According to r2SCAN, HgZnC4N4S4 in P1 has an a-axis lattice constant of 4.592 Å, a b of 8.196 Å and a unit cell dimension c of 8.196 Å.
According to PBEsol, a (100) thin film of Cs2F5MoO (roughly 10 Å in thickness, corresponding to a {110} face of the cubic parent) has an E_vac − E_VBM of 4.3 eV.
At the HSE06 level, the (100) facet of CdPbSe4Zn2 in No. 82 (slab thickness = 15.3 Å) shows an electron affinity (EA) of 3.4 eV.
According to PBEsol+D3(BJ), AlGaSe4Te in No. 82 has a computed band gap of 1.3 eV.
At the r²SCAN+D3(BJ) level, a freestanding sheet of 1T-hafnium diselenide (4 layers thick) shows a harmonic mean of the directional hole effective masses of 0.205 m_0.
At the r2SCAN level, Al6As5Ga4P2Sb3 in No. 5 shows a formation energy of -0.4 eV per atom.
According to MACE-MPA-0 (machine-learned potential), Ag2AlBa in No. 194 has a polycrystalline shear modulus in the Voigt-Reuss-Hill approximation of 21.35 GPa, a polycrystalline Young's modulus (Hill) of 53.89 GPa, an elastic constant C11 of 85.50 GPa, an elastic constant C12 of 32.16 GPa, an elastic constant C13 of 14.71 GPa and an elastic constant C33 of 57.28 GPa.
At the HSE06 level, Ru substituting for Mg (4-fold site) in Mg3BN3 in P63/mmc (1 in 18) (remark: doubtful) shows a computed largest energy gap near the Fermi level of 1.795 eV.
At the HSE06 level, a neutral sulfur vacancy in In2Pd3S2 in No. 166 (28-atom simulation cell) shows an average DOS within approximately ±0.4 eV of the Fermi level of 0.333 states/eV per atom.
According to r²SCAN+rVV10, a freestanding sheet of germanium diiodide in No. 166 (2 layers thick) has a cleaving energy of 0.2 J m⁻².
According to r2SCAN, MoCo2Al in Fm-3m has a net spin moment of 0.7 μ_B/atom.
At the r²SCAN+SOC level, a neutral sulfur antisite on the gold site in AlAuCu2S4 in No. 121 (vs. pure elements, 32 atoms/cell) shows a formation enthalpy of 1.4 eV.